Formula, Space group, Theory, Result
Au1 Nd1 Sn1, P6₃/mmc, r²SCAN, Bader partial charge averaged over Nd sites 1.61 e; Bader partial charge averaged over Au sites -1.19 e; Bader partial charge averaged over Sn sites -0.42 e
Co1 La1 N3, C2/m, r²SCAN, Bader partial charge averaged over La sites 1.89 e; Bader partial charge averaged over Co sites 0.53 e; Bader partial charge averaged over N sites -0.81 e